the WBr3Cl2 + HCl → WBr2Cl3 + HBr protolysis transition state in the gas phase (doublet path) was studied in ωB97X-D3(BJ), where its d(W–Br) of the breaking bond equals 2.69 angstrom, its order of the breaking tungsten-bromine bond from Mayer analysis equals 0.56, its d(H–Cl) of the breaking bond equals 1.64 angstrom, its order of the breaking hydrogen-chlorine bond from Mayer analysis equals 0.38, its forming W–Cl bond length equals 2.50 angstrom and its Mayer bond order (MBO) of the W–Cl bond being formed equals 0.64.

the gas-phase ligand exchange WH3Br2 + AlH3 → WH4Br + AlH2Br was studied in ωB97X-D3(BJ), where its R_W–Br (reacting bond in reactant 1) equals 2.37 angstrom, its Mayer bond order (MBO) of the reactive W–Br bond in the first reactant equals 1.20, its net charge on the W atom in reactant 1 by Hirshfeld partitioning equals 0.35 e, its d(Al–H) of the reacting bond in the second reactant equals 1.59 angstrom, its MBO(Al–H) for the reacting bond in the second reactant equals 0.95 and its Hirshfeld atomic charge q(Al) in the second reactant equals 0.49 e.

the W(NH2)3Br2 + NH3 → W(NH2)4Br + HBr protolysis transition state in the gas phase (doublet path) was studied in ωB97X-D3(BJ), where its d(W–Br) of the breaking bond equals 3.94 angstrom, its order of the breaking tungsten-bromine bond from Mayer analysis equals 0.08, its d(H–N) of the breaking bond equals 1.57 angstrom, its order of the breaking hydrogen-nitrogen bond from Mayer analysis equals 0.20, its forming W–N bond length equals 2.02 angstrom and its Mayer bond order (MBO) of the W–N bond being formed equals 0.93.